{"formula": "cubic FeCo7", "sg": "Fm-3m", "xc": "r2SCAN", "volume [Å³ per atom]": 11}
{"formula": "trigonal YInO2", "sg": "P3m1", "case": "ISPIN = 1", "xc": "r2SCAN", "volume [Å³ per atom]": 17}
{"formula": "orthorhombic BeGeN2", "sg": "Pmc21", "xc": "HSEsol", "volume [Å³ per atom]": 9}
{"formula": "AgZn7Al4", "sg": "P-3m1", "xc": "r2SCAN", "volume [Å³ per atom]": 15}
{"formula": "RbTl2LaS3", "sg": "P21/m", "xc": "r2SCAN+rVV10", "volume [Å³ per atom]": 32}
{"formula": "CaSc2Hf3Pt4Sn3Bi2Te", "sg": "P-4m2", "xc": "r2SCAN", "volume [Å³ per atom]": 24}
{"formula": "tetragonal Bi2ZrTiO7", "sg": "P41", "xc": "HSEsol", "volume [Å³ per atom]": 13}
{"formula": "hexagonal Ta3B8", "sg": "P6/mmm", "xc": "r2SCAN", "volume [Å³ per atom]": 10}
{"formula": "triclinic ordered GdScW0.75Mo0.25O6", "sg": "P1", "xc": "r2SCAN", "volume [Å³ per atom]": 12}
{"formula": "hexagonal Ti3MoN4", "sg": "P63/mmc", "xc": "r2SCAN", "volume [Å³ per atom]": 10}
{"formula": "monoclinic Tl2VO4", "sg": "P21/m", "xc": "r2SCAN+U", "volume [Å³ per atom]": 17}
{"formula": "tetragonal Ra2SrMoO6", "sg": "I4/m", "xc": "r2SCAN+U", "volume [Å³ per atom]": 16}
{"formula": "orthorhombic SrTcO3", "sg": "Imma", "xc": "r2SCAN", "volume [Å³ per atom]": 12}
{"formula": "trigonal Y2ZrN3", "sg": "P-3m1", "xc": "r2SCAN", "volume [Å³ per atom]": 14}
{"formula": "monoclinic HfW2O8", "sg": "C2/c", "xc": "r2SCAN+U", "volume [Å³ per atom]": 13}
{"formula": "monoclinic Mo2O5", "sg": "C2/c", "xc": "r2SCAN+U", "volume [Å³ per atom]": 12}